* Sc8P3NS4 in R-3m, rhombohedral: DFT-r2SCAN mean Bader basin volume (Sc) 10.4 Å³, mean Bader basin volume (P) 25.6 Å³, mean Bader basin volume (N) 17.5 Å³, mean Bader basin volume (S) 25.0 Å³
* Ba3PdIn3Sn2 intermetallic in P-62m, hexagonal: DFT-r2SCAN mean Bader basin volume (Ba) 28.4 Å³, mean Bader basin volume (Pd) 28.1 Å³, mean Bader basin volume (In) 29.9 Å³, mean Bader basin volume (Sn) 39.1 Å³